Crystal, Symmetry, System, Method, Remark, Result
InGaZnO4, P2/m, "Tc on Ga's site, Ga and Zn ordered in rows, charge +3, spin 1/2, about Cs symmetry, nucleus: Tc with 5 O at 1.76 to 2.11 Å, part of the defect and with the most spin", HSE06, not checked against measurements, quadrupole coupling eQVzz/h of ⁹⁹Tc 37.4 MHz; field-gradient asymmetry η 0.61
silicon, -, "point defect Tc_Si, charge +1, spin 1, about Td symmetry, nucleus: Tc with 4 Si at 2.41 to 2.42 Å, part of the defect and with the most spin", r²SCAN on HSE06 geometries, not checked against measurements; not fully relaxed, quadrupole coupling eQVzz/h of ⁹⁹Tc 0.00 MHz